First-principles data

formula, symmetry, case, functional, result
Zn₂MgO₃, P3̄m1, "temperature: 300, carriers: electrons, doping: 19", r2SCAN, "AMSET electron mobility along the second-best axis at 300 K 210 cm²/Vs; relative contribution of polar optical phonons to electron scattering in the pure crystal at 300 K 97 %; Fröhlich scattering rate for electrons in the pristine material at 300 K 29.4 per ps; AMSET carrier mobility at an n-type doping level of 10¹⁹ cm⁻³ and T = 300 K 179 cm²/Vs; AMSET n-type conductivity at 300 K for n = 10¹⁹ cm⁻³ 287 S/cm; ZT at optimal n-type doping (T = 300 K, assumed κL) 0.10"
AlTc₂B₂, P4/mbm, -, PBEsol, net spin moment 0.00 μB/atom
Cs2PdCl6, Fm-3m, -, r2SCAN+rVV10, conduction-band effective mass 0.93 m_0
BeGeN2, Pmc21, -, r2SCAN, ρ_calc 4.96 g/cm^3; decomposition energy ΔEd (compound minus competing phases) -162 meV atom⁻¹; E_coh per atom 5.08 eV atom⁻¹